1. fluorinated ZnO(10-10) (wurtzite) with F at 11.9 per nm², Zr atom (in Cl3Zr; bonded to 3 Cl, and to 2 F and O of the surface) of reacted ZrCl4 (split into Cl3F2Zr (with F2 from the slab, on O and Zn) and Cl (on Zn)), coverage 0.75 per nm²: r2SCAN ΔSCF on r2SCAN+rVV10 geometries (remark: not checked against measurements; the surface is metastable, as it has a lower form; other products may be lower; less sure for a transition metal in a compound) initial-state contribution to the Zr 3d5/2 core-level shift relative to Zr bonded to 4 Cl in gas-phase ZrCl₄ 1.11 eV
2. gaseous TaFCl2, name: dichlorofluorotantalum: G0W0@ωB97X-D3(BJ)//ωB97X-D3(BJ) (remark: not checked against measurements; a ground state's spin is unsure; spin-contaminated) vertical ionization energy from occupied level 1 (counted from the HOMO, degenerate levels as one) 7.7 eV, vertical ionization energy from occupied level 2 (counted from the HOMO, degenerate levels as one) 12.7 eV, vertical ionization energy from occupied level 3 (counted from the HOMO, degenerate levels as one) 13.1 eV, vertical ionization energy from occupied level 4 (counted from the HOMO, degenerate levels as one) 13.7 eV, vertical ionization energy from occupied level 5 (counted from the HOMO, degenerate levels as one) 14.5 eV, vertical ionization energy from occupied level 6 (counted from the HOMO, degenerate levels as one) 16.2 eV
3. cubic elemental silicon in Fd-3m, No. 227, palladium interstitial at the extrinsic Frank partial, Burgers vector 1/3⟨111⟩, line along ⟨110⟩, fault plane (111), core structure: 5/7 ring, with every atom fourfold, one defect per 15.4 Å of line: DFT (r2SCAN) distance between palladium and its closest atom in the bulk, charge 0 2.46 Å, Löwdin charge of Pd in the bulk, charge state 0 0.43 e, ΔV_rel (bulk, q = 0) 7.8 Å³
4. aqueous Zr(OH)F₂-OZr(OH)₃ + OH⁻ reaction (Zr–O cleavage, ZrO₂ cluster model), 3 further explicit waters, etchant at 1 mol/L, hydrolysis: ωB97M-V/C-PCM//B3LYP-D4 (remark: this method missed its lab check; the metal has fewer neighbors than in many solids, so may react far more easily than its film; the metal may hold too few waters; ωB97M-V's barriers on metals are below measured ones; forms with a further bridge, which can be much lower, were left out) overall free-energy barrier ΔG‡ (25 °C, largest climb from the reactants or any earlier minimum) 72.8 kJ/mol, log₁₀(k_TST/s⁻¹) per bond (25 °C, [etchant] = 1 M) 0.0
5. amorphous In-Ga-Zn oxide (In:Ga:Zn = 1:4:1), Ga atom (bonded to 4 O; 3.06 Å from the defect) at an O vacancy (charge 0; the missing O was bonded to 3 Ga; nearest metals Ga at 2.2 Å, Ga at 2.3 Å, Ga at 2.3 Å, Zn at 2.8 Å and Ga at 3.1 Å): HSE06 on r2SCAN geometries (remark: such values missed their lab check; a learned potential made the glass; includes a lasting rearrangement of the glass) ⁷¹Ga QCC (C_Q) -16.0 MHz
6. (Mg, Ta) co-doped monoclinic Hf₀.₅Zr₀.₅O₂ (P21/c) with 6.25% Mg and 12.5% Ta on the cation sites, stress-free, one quasi-random Hf13Zr13Ta4Mg2O64 cell: DFT (PBEsol) (remark: not checked against measurements) computed band-gap energy (counting any defect levels) 3.5 eV
7. hydroxylated h-La₂O₃(0001) (10.0 OH nm⁻²), band of the symmetric La-O stretch of OH bonded to Hf and two La (mixed with the skeletal bend at Hf bonded to three Cl and three O; one mode per cell) at the reacting site before the step O-HfCl3* + H2O → O-HfCl2(OH)* + HCl (earlier: HfCl4 binds at O-H and loses Cl as HCl), 1.2 nm² cell: rev-vdW-DF2 (remark: one of several forms of this termination) average length of the bonds undergoing the stretching vibration 2.525 Å
8. the reaction Al(C2H5)2(acac)* → Al(C2H5)(acac)* + C2H5* on Al/Ru-terminated RuAl(110), acac: acetylacetonate: harmonic transition-state theory on r2SCAN+rVV10//rev-vdW-DF2 (remark: the same calculation in rev-vdW-DF2 missed its lab check on barriers; the slab's lower magnetic state isn't used) log10 of the forward rate constant in s⁻¹ at 200 °C 11.9, log10 of the forward rate constant in s⁻¹ at 300 °C 12.0, log10 of the forward rate constant in s⁻¹ at 400 °C 12.1, log10 kb (s⁻¹ per site, unit coverages) at 300 °C 6.9, log10 of the fraction of gas-phase collisions with the surface that lead to reaction at 300 °C 0.0
9. sublimation Cu2(C6H6F9O3P)4(O2CCF3)2(s) → Cu2(C6H6F9O3P)4(O2CCF3)2(g) (C6H6F9O3P has SMILES FC(F)(F)COP(OCC(F)(F)F)OCC(F)(F)F), molecular crystal, space group P21/c, 2 formula units per primitive cell, an ordered model of a disordered crystal: r2SCAN-D4//rev-vdW-DF2 (remark: the same calculation in rev-vdW-DF2 missed its lab check on differences between like compounds) magnitude of the static lattice energy (vibrations neglected) 220.0 kJ/mol, sublimation enthalpy ΔH_sub at 298 K 214.2 kJ/mol, van der Waals (D4) contribution to the static-lattice sublimation energy 131.5 kJ/mol
10. the reaction NH3* → NH2* + H* on Ru/Si-terminated CsCl-type RuSi(110) precovered with 6.2 N per nm², 0.97 nm² cell: optB88-vdW//rev-vdW-DF2 (remark: the same calculation in rev-vdW-DF2 missed its lab check on clean surfaces' barriers; the surface itself rearranges; an adsorbed state may be short-lived) Ea of the reverse step, with the products adsorbed apart as the reference 0.78 eV
11. the reaction WBr5* → WBr4* + Br* on Si-terminated tetragonal WSi2(112) precovered with 7.2 H per nm², 1.24 nm² cell: optB88-vdW//rev-vdW-DF2 (remark: the same calculation in rev-vdW-DF2 missed its lab check on clean surfaces' barriers; the layer rearranges into a higher form than its reference, and a lower one may exist) activation barrier relative to the adsorbed reactant 0.05 eV, ΔETS relative to the clean surface (gas-phase reference for both) 1.54 eV
12. zinc-blende boron monoarsenide, Be-H pair (Be_B–Hᵢ), in its lowest form at each charge: DFT (r2SCAN) (remark: not checked against measurements) relaxation volume ΔV_rel of the 0 charge state 9.5 Å³, minimum dE_f/dε over defect orientations for biaxial tensile strain in the (001) plane, charge state 0 -132 meV/%, maximum dE_f/dε over defect orientations for biaxial tensile strain in the (001) plane, charge state 0 -120 meV/%, dE_f/dε for uniaxial stress ∥ [110] (ε > 0 in tension, q = 0, min. over orientations) -72 meV/%, strain derivative of the defect formation energy for uniaxial stress along [110] (tensile strain positive), charge state 0, maximum over defect orientations -46 meV/%